Computed values

gas-phase reaction Al(OMe)3 + H2O → Al(OH)(OMe)2 + MeOH by ωB97M(2)//PBE0-D3(BJ) (remark: not checked against measurements; the saddle lies below the separated products; the reactants first form a complex; the barrier from the reactants' complex may be much higher) → activation enthalpy at 298 K (one step, from separated reactants) -55.2 kJ/mol
nickel silicide (NiSi2) (Fm-3m), random substitution of nickel by silicon, 5.8 per 100 lattice sites, or 17% of the Ni sites by GGA-PBEsol (remark: a cell changed shape, which a film might not allow) → typical distance from Ni to the nearest Ni 3.75 Å, typical distance from Ni to the nearest Si 2.32 Å, typical distance from Si to the nearest Si 2.53 Å
Ru(0001), with a quarter layer of O in hcp hollows (2×2), surface Ru atom (bonded to 9 Ru, and to I of the adsorbate; 1.2 Å below the adsorbate-free surface's top heavy atom; one of 5 alike) beside reacted TiI4 (split into ITi (on O and Ru) and 3 × I (on Ru)), coverage 0.99 per nm² by r2SCAN ΔSCF on r2SCAN+rVV10 geometries (remark: its lab check passed, but had no case like this; other products may be lower) → core-level Ru 3d5/2 binding energy (from the Fermi level, calibrated to one measured line) 279.67 eV, core-level Ru 3d5/2 binding-energy shift (relative to the substrate's own line) -0.32 eV, initial-state part of the Ru 3d5/2 shift (relative to the substrate's own line) -0.27 eV, final-state (screening) part of the Ru 3d5/2 shift (relative to the substrate's own line) -0.05 eV
pristine NiSi(010) in the Pnma setting with b as the smallest lattice parameter, surface Si atom (bonded to 4 Ni, and to N of the adsorbate; 0.2 Å above the adsorbate-free surface's top heavy atom) beside intact adsorbed N2O, coverage 0.89 per nm² by RPBE ΔSCF on r2SCAN+rVV10 geometries (remark: its lab check passed, but had no case like this; the thin slab distorts; the surface is metastable, as it has a lower form; at best metastable, as a reacted form is lower; a bond of the surface opens) → core-level Si 2p3/2 binding energy (from the Fermi level, calibrated to one measured line) 99.67 eV, core-level Si 2p3/2 binding-energy shift (relative to the substrate's own line) -0.01 eV
W(110) with 1/4 ML of substitutional Al in the topmost layer by r2SCAN+rVV10 (remark: the added element's arrangement is assumed) → d-band centre of top-layer W relative to the Fermi level 0.07 eV
H2Se on beta-Si3N4 (0001) having 6.0 NH2/nm² plus 6.0 NH/nm², coverage 0.67 per nm², reacted: split into SeH (unbound) and H (on N), 1 Se-H bond opened by r2SCAN+rVV10 (remark: not checked against measurements; other products may be lower) → reactive adsorption energy from the gas (negative if exothermic) -0.39 eV
thermal ALD of Al3Ti on Al-terminated Al3Ti(110) from Ti(N(CH3)2)2Cl2, then AlI3, then H2, doses: 10 Pa for 2 s then 100 Pa for 10 s then 100 Pa for 10 s, with 5 s purges by a mean-field microkinetic model on r2SCAN+rVV10//rev-vdW-DF2 (worse than guessing on published processes) (remark: this model missed its lab check; growth from the precursor alone may be false; the model has no sink for the precursor's carbon, so any that stays limits growth; saturation is unsure, as dense layers rebuild the surface; no growth of Al3Ti, with solid TiC favoured; that may be false, as this functional puts deposition too far uphill) → net Al growth per cycle (100 °C) 0.00 atoms/nm², net Ti growth per cycle (100 °C) 0.00 atoms/nm²
monoclinic HfO2 (P21/c), interstitial copper atom, in its lowest form at each charge by r²SCAN (remark: not checked against measurements) → lowest principal value of the elastic dipole (positive if it expands the crystal) (charge +1, Fermi level at the valence band top) 3.8 eV, middle principal value of the elastic dipole (positive if it expands the crystal) (charge +1, Fermi level at the valence band top) 7.2 eV, highest principal value of the elastic dipole (positive if it expands the crystal) (charge +1, Fermi level at the valence band top) 13.4 eV
InGaZnO4 (amorphous), O atom (bonded to 3 Ga; 3.82 Å from the defect) at an O vacancy (charge 0; the missing O was bonded to 2 In and 1 Zn; nearest metals In at 1.8 Å, In at 1.8 Å, Zn at 2.9 Å, Zn at 3.4 Å and Ga at 3.6 Å) by HSE06 on r2SCAN geometries (remark: such values missed their lab check; a learned potential made the glass) → quadrupole coupling C_Q of ¹⁷O 6.07 MHz
gaseous BF3(thf), name: trifluoro(tetrahydrofuran)boron by ωB97X-D3(BJ) → shortest B-F distance (center to ligand) 1.364 Å, longest B-F distance (center to ligand) 1.376 Å, B-O distance 1.645 Å, smallest F-B-F angle 114 degrees, largest F-B-F angle 116 degrees, smallest F-B-O angle 103 degrees
reaction Ti(N(CH3)2)3(Cp)* → Ti(N(CH3)2)3* + (Cp)* on Si-terminated C54-TiSi2(111) by harmonic transition-state theory on rev-vdW-DF2 (remark: this method missed its lab check on barriers; the surface itself rearranges; a much lower path may exist; DFT didn't follow the whole path) → log10 of the backward rate constant in s⁻¹ (300 °C, per site at unit coverages) 2.0
wurtzite Al0.67Sc0.33N(0001) film sandwiched between Hf-terminated HfN(111) electrodes under short-circuit conditions, 8 cation planes thick, ordered alloy with zigzag chains of the rarer cation, rock-salt HfN strained to fit the film, abrupt single-domain model by RPBE on r2SCAN+rVV10 geometries (remark: the same calculation in HSE06 missed its lab check; a band edge is near the Fermi level in r2SCAN+rVV10, so carriers may spill into the film) → electron barrier (interface that the polarization points away from) 0.59 eV, electron barrier (interface that the polarization points toward) 0.17 eV, hole barrier (interface that the polarization points away from) 2.25 eV, hole barrier (interface that the polarization points toward) 2.66 eV